RPBE predicts that GB diffusion of F in fcc Rh, Σ9 (221)[1-10] symmetric tilt boundary (remark: the same calculation in r2SCAN missed its lab check) has an E(substitutional F) − E(most stable F state there) of 0.00 eV, an energy of the F–vacancy pair on the Rh lattice sites above the F ground-state configuration there of 0.80 eV and an energy of F in the interstitial position above its ground-state configuration there of 0.49 eV.
RPBE predicts that fluorine diffusing along a symmetric Σ3 (111)[1-10] tilt boundary in FCC aluminum (remark: the same calculation in r2SCAN missed its lab check) has an E(substitutional F) − E(most stable F state there) of 0.01 eV, an energy of the F–vacancy pair on the Al lattice sites above the F ground-state configuration there of 0.00 eV and an energy of F in the interstitial position above its ground-state configuration there of 0.33 eV.